Simulation summary

Compound & System & Method & Remark & Result \\
\hline
Cl on the Ni sublattice at the Σ3 (111)[1$\bar{1}$0] symmetric tilt GB of CaF2-type NiSi$_2$ & solute coverage of one atom per 0.88 nm² & RPBE & not checked against measurements & Rice-Wang change in the work of separation per solute atom (negative if embrittling) (solute at its most stable site on either fracture surface) -2.42 eV \\
grain-boundary Mn in fcc Ir, S11 (113)[1$\bar{1}$0] symmetric tilt boundary & solute coverage of one atom per 0.86 nm² & RPBE & only its sign in r2SCAN was checked against measurements & Rice-Wang change in the work of separation per solute atom (negative if embrittling) (solute at its most stable site on either fracture surface) -0.19 eV \\
Ag at the Cu Σ3 (111)[1$\bar{1}$0] symmetric tilt GB (fcc) & solute coverage of one atom per 0.66 nm² & RPBE & only its sign in r2SCAN was checked against measurements & Rice-Wang change in the work of separation per solute atom (negative if embrittling) (solute at its most stable site on either fracture surface) -0.50 eV \\
Ti_Si at the (011) twin boundary of MnP-type NiSi & solute coverage of one atom per 0.66 nm² & PBEsol & not checked against measurements & Rice-Wang change in the work of separation per solute atom (negative if embrittling) (solute left where the cleavage finds it) -0.09 eV \\